| crystal | symmetry | method | remark | maximum zone-center phonon frequency (no LO-TO splitting) [cm⁻¹] |
|---|---|---|---|---|
| BaAg2SnS4 | I222 | r2SCANh | without LO-TO splitting | 356 |